According to r²SCAN+rVV10, planar-constrained hexagonal h-AlN with 16.7% of the cations replaced by Zn and 16.7% by Si (zero stress, one Al₃₂Zn₈Si₈N₄₈ special quasirandom structure (SQS)) has an effective coordination number of N of 4.2 and a mean bond length of N of 1.921 Å.

At the PBEsol + non-self-consistent spin-orbit coupling on rescaled r²SCAN geometries level, a free-standing 1.85 nm thick (0001) film of WC (P-6m2) (13 atomic layers, both faces W-terminated, 300 K, current along [1-100]) (remark: not checked against measurements) shows a ballistic conductance per width (Fermi level shifted by -0.2 eV) of 10.0 G₀/nm, a ballistic conductance per width (Fermi level shifted by -0.1 eV) of 9.69 G₀/nm, a ballistic conductance per width (Fermi level shifted by +0.1 eV) of 7.92 G₀/nm and a ballistic conductance per width (Fermi level shifted by +0.2 eV) of 8.20 G₀/nm.

According to HSE06 on r²SCAN+rVV10 geometries, B1-phase AlN with Mg occupying 4.17% and Hf occupying 4.17% of cation sites (zero stress, one Al₄₄Mg₂Hf₂N₄₈ special quasirandom structure (SQS)) (remark: not checked against measurements) has a highest filled level relative to the wurtzite phase's (aligned at the anions) of 0.76 eV and a lowest empty level relative to the wurtzite phase's (aligned at the anions) of -0.20 eV.

According to scalar-relativistic r²SCAN, an isolated pair of neutral Zr and Xe atoms (lowest electronic state found) has an energy of the next electron configuration found above the lowest (1.3 Å apart) of 0.15 eV, an energy of the next electron configuration found above the lowest (1.4 Å apart) of 0.14 eV, an energy of the next electron configuration found above the lowest (1.5 Å apart) of 0.32 eV, an energy of the next electron configuration found above the lowest (1.6 Å apart) of 0.33 eV, an energy of the next electron configuration found above the lowest (1.8 Å apart) of 0.08 eV and an energy of the next electron configuration found above the lowest (2 Å apart) of 0.11 eV.